DD-PBE0 on HSE06 geometries gives Co on Si's site in 4H-SiC in P63mc (4H polytype, charge 0, spin 1/2, on the hexagonal site of Si, about Cs symmetry, nucleus: C with 3 Si at 1.85 Å and 1 Co at 1.96 Å, 1.96 Å from the atom with the most spin) (remark: may be spin-contaminated) a carbon-13 contact hyperfine coupling of 38.0 MHz, a dipolar ¹³C hyperfine coupling constant T (A∥ = a_iso + 2T) of 12.0 MHz and a local spin population from Voronoi analysis of 0.109 electrons.